In$_{2}$AsPS$_{6}$ (space group No. 44) by HSEsol (remark: doubtful: it includes the strain energy of another functional's geometry) => excess enthalpy over a mechanical mixture of Immm InPS$_{3}$ and Immm InAsS$_{3}$ 1.760 meV per atom